First-principles data

interstitial O near the interface of Hf0.5Zr0.5O2/SiO2 on Si(001), 0.2 Å into the amorphous SiO2 from interface 3, the second interface of SiO2 with Hf0.5Zr0.5O2, bonded to 1 Hf + 2 Si at charge -2, Fermi level at the VBM of Si, against O2 molecules; r²SCAN (remark: one site in one model; not checked against measurements); formation energy of the -2 charge state: -2.49 eV
adsorbed CH2OH on Al-terminated NiAl(100); rev-vdW-DF2 (remark: this method missed its lab check); formation energy referenced to gas-phase CH4, H2O and H2: 0.03 eV